Simulation summary

triclinic LuWO4Cl [P-1], (010)-oriented surface, outermost layer Cl, subsurface O by r2SCAN meta-GGA -> occupied surface-state energy referenced to the valence band top 0.14 eV, directionally averaged tensile surface stress 0.4 N/m
cubic Ta8CN7 [Fm-3m], (111)-oriented surface, outermost layer 3 N (out of 4 N), subsurface 4 Ta and, on the other side, outermost layer N (out of 4 N), subsurface 4 Ta by r2SCAN meta-GGA -> mean direction-averaged surface stress (tensile positive) 2.1 N/m
Ba3SiO5 [I4/mcm], C on O's site, site 16l at 0.13 0.63 0.34 by HSE06 hybrid DFT -> trap level E_t − E_v (3+/2+) 0.84 eV, trap depth E_c − E_t (3+/2+) 4.17 eV, trap level E_t − E_v (2+/+) 1.00 eV, trap depth E_c − E_t (2+/+) 4.01 eV, trap level E_t − E_v (+/0) 1.52 eV, donor ionization energy (+/0) 3.50 eV
α-quartz germanium dioxide [P3_121], pair made of germanium-site yttrium and interstitial hydrogen by HSE06 hybrid DFT (remark: Y_Ge can rearrange into a lower defect; the host may rearrange around H_i(-1)) -> E_bind (> 0 is attractive) for E_F at the CBM 0.19 eV
Er2Ge2O7 [P41212], O vacancy, site 8b at 0.03 0.08 0.87 by HSE06 hybrid DFT (remark: further charges may be stable; 4f levels left out) -> trap level E_t − E_v (2+/0) 2.88 eV, trap depth E_c − E_t (2+/0) 2.90 eV
ScMoO4 [Pbcn], (110) surface, ending in O over Mo by r²SCAN+U -> perpendicular relaxation of the outermost oxygen atoms away from the slab's central plane 0.12 Å
rhombohedral Mg2P2Se6 [R-3], magnesium vacancy, optimal growth conditions for forming the defect by r²SCAN+rVV10 with HSE06 band edges (remark: further charges may be stable) -> defect formation energy ΔH_D,q (q = +1, E_F = E_V) 1.35 eV, defect formation energy ΔH_D,q (q = 0, E_F = E_V) 1.63 eV, defect formation energy ΔH_D,q (q = -2, E_F = E_V) 3.35 eV
tetragonal silver tetrafluoroaurate (AgAuF4) [I4/mcm], (001)-oriented surface, outermost layer half a plane of Ag, subsurface 2 F, from the bulk band edges by HSE06 hybrid DFT -> EA 4.07 eV